According to PET-OMAD-S (machine-learned potential), Pb2HfTaO6 (P4/mmm) (-0.5% biaxial strain in the (001) plane) has an energy relative to the unstrained cell of 0.819 meV/atom and a mean in-plane stress, positive in tension of -1.965 GPa.
At the GGA-PBE level, orthorhombic Li2PdO2 (#71) (+2% biaxial strain in the (100) plane) shows an energy relative to the unstrained cell of 3.729 meV/atom and a mean in-plane stress, positive in tension of 3.066 GPa.